First-principles data

We ran PBEsol on CaGa2AsPO7 (R3) and found that its CaGa₂As₂O₇–CaGa₂P₂O₇ mixing energy (R32 endmembers as reference) is 0.350 meV atom⁻¹.